{"compound": "VNbO4", "space_group": "Pmma", "method": "BLYP", "magnetization M [μB per atom]": 0.3}
{"compound": "MoP", "space_group": "P-6m2", "method": "revPBE", "density of states within about 0.2 eV of the Fermi energy [states/eV per atom]": 0.405, "Fermi-surface average of v_F [10⁵ m/s]": 6.001}
{"compound": "elpasolite Cs2LiYCl6", "space_group": "Fm-3m", "system": "at 1.5 GPa", "method": "DFT-PBE", "lowest Γ-point phonon frequency excluding acoustic modes (imaginary reported as negative) [cm-1]": 45.52, "⟨ε_∞⟩": 3.002}
{"compound": "LaCeCu2Sn2", "space_group": "P-3m1, no. 164", "system": "biaxial ε_∥ = -1.5%, (11-20) plane", "method": "DFT-PBE", "a-axis lattice constant [Å]": 4.545, "lattice parameter c [Å]": 7.913, "crystal density [g/cm3]": 7.456, "mean distance to the closest neighbouring atom [Å]": 2.830, "smallest first-neighbour distance of lanthanum [Å]": 3.338, "d_max from La to its first coordination shell [Å]": 3.425}
{"compound": "Y3Sc2InN6", "space_group": "P2/m, no. 10", "method": "DFT-r2SCAN", "CBM effective mass [mₑ]": 0.30}
{"compound": "ordered InP0.875As0.125", "space_group": "Fmm2, no. 42", "method": "GFN1-xTB (tight binding)", "volume per atom [Å³ per atom]": 27}
{"compound": "AuScSe2", "space_group": "P3m1, no. 156", "method": "DFT-r2SCAN", "calculated band gap E_g [eV]": 0.2}
{"compound": "Nb6WC2N5", "space_group": "P3m1, no. 156", "system": "biaxial ε_∥ = +1.5%, (0001) plane", "method": "AM05", "remark": "doubtful: it includes the strain energy of another functional's geometry", "strain energy [meV/atom]": 11.43}
{"compound": "HfTa2Nb2Si5", "space_group": "R3m, no. 160", "method": "DFT-PBE", "density of states within about 0.2 eV of the Fermi energy [states/eV per atom]": 0.550}
{"compound": "BeSnCTe", "space_group": "I212121, no. 24", "system": "under 4.5 GPa pressure", "method": "DFT-r2SCAN", "volume per atom [Å³ per atom]": 18}
{"compound": "ordered BaHf0.5Ti0.5O3", "space_group": "Pmm2, no. 25", "method": "DFT-r2SCAN", "calculated band gap E_g [eV]": 2.8, "experiment": "BaHf0.5Ti0.5O3 (alloy, amorphous): optical gap = 4.6 eV (film, direct allowed transition fit, spectroscopic ellipsometry)"}
{"compound": "ordered Na0.5Li0.5NbO3", "space_group": "R3, no. 146", "system": "shear strain of +1.5% between the [0001] and [11-20] directions", "method": "PET-OMat-S (machine-learned potential)", "strain energy [meV/atom]": 0.169, "shear stress component [GPa]": 0.298}
{"compound": "TiWN", "space_group": "Cm, no. 8", "system": "biaxial ε_∥ = -2.25%, (001) plane", "method": "AM05", "density of states within about 0.2 eV of the Fermi energy [states/eV per atom]": 0.354, "strain energy [meV/atom]": 19.17, "mean biaxial stress (tension positive) [GPa]": -11.73}
{"compound": "LiGaMo2O8", "space_group": "P-1", "system": "-3.6% biaxial strain in the (010) plane", "method": "DFT-r2SCAN", "remark": "doubtful: two programs disagree under PBEsol", "directionally averaged hole effective mass (harmonic mean) [mₑ]": 5.154}
{"compound": "rock-salt YN", "space_group": "Fm-3m", "system": "-1.5% uniaxial strain along [110]", "method": "DFT (LDA)", "strain energy [meV/atom]": 3.207, "tension-positive uniaxial stress [GPa]": -4.963}
{"compound": "TaMo", "space_group": "Cmmm, no. 65", "system": "biaxial ε_∥ = +1.5%, (100) plane", "method": "DFT-PBE", "density of states within about 0.2 eV of the Fermi energy [states/eV per atom]": 0.748, "Fermi-surface average of v_F [10⁵ m/s]": 6.364, "strain energy [meV/atom]": 8.744, "mean biaxial stress (tension positive) [GPa]": 5.374}